First-principles data

Formula & Space group & Case & Theory & Remark & Result & measured \\
\hline
tetragonal CoPdP & #129 & - & MACE-MPA-0 (machine-learned potential) & - & V/N 12.7 Å3/atom & - \\
tetragonal Ba₂CaAu & #123 & neutral vacancy on the gold sublattice (V(Au)), 32-atom supercell, elemental reference states & HSE & doubtful: it includes the strain energy of another functional's geometry & formation enthalpy 1.52 eV & - \\
Cr₂PdTe₆ & - & neutral vacancy on the chromium sublattice (V(Cr)) in a sheet, simulation box of 36 atoms & r²SCAN+rVV10 & - & work function 5.25 eV & - \\
tetragonal MgZr₂In & #139 & (100)-oriented surface, 4.4 Å slab & HSE & doubtful: it includes the strain energy of another functional's geometry & γ_surf 1.43 J m-2 & - \\
CeFe2Ge2 & I4/mmm & - & GGA-PBEsol & - & a 4.036 Å; unit-cell edge length c 9.693 Å; theoretical density 8.351 g/cm^3; ⟨dNN⟩ 2.475 Å; average distance d_avg from Fe to the 4 nearest atoms 2.310 Å & a = 4.07 Å (CeAl2Ga2 type) \\
orthorhombic ScAuO₃ & #65 & neutral vacancy on the gold sublattice (V(Au)) (site 2 of 2), simulation box of 30 atoms & GW (G0W0 from r²SCAN) & - & computed widest DOS gap near the Fermi level EF 2.070 eV; computed highest occupied to lowest unoccupied eigenvalue gap 2.070 eV & - \\
tetragonal CaAuBi₂ & #139 & (100)-oriented surface, 9.4 Å slab & GGA-PBEsol & - & computed band gap 0.00 eV & - \\
thortveitite-type Y₂Si₂O₇ & - & - & r²SCAN & - & formation enthalpy -3.56 eV/atom & - \\
orthorhombic SbPS₄ & #20 & bismuth substituting for antimony (Bi(Sb)), 1 of 8 replaced & LDA & - & computed widest DOS gap near the Fermi level EF 1.699 eV; computed highest occupied to lowest unoccupied eigenvalue gap 1.699 eV & - \\
hexagonal Ba₃Sr₃Ca & #176 & (0001)-oriented surface, 3.4 Å slab & r²SCAN+SOC & - & average DOS within approximately ±0.2 eV of the Fermi level 2.208 states/eV per atom & - \\
ZrAg2 & I4/mmm & (100) surface, 8.8 Å film & r²SCAN & - & ⟨dNN⟩ 2.849 Å; slab thickness between the outermost nuclei 7.116 Å; separation of the closest pair of atoms 2.813 Å & - \\
hexagonal Zr₂V₃Pt & #194 & - & GGA-PBEsol & - & bulk modulus B 182 GPa & - \\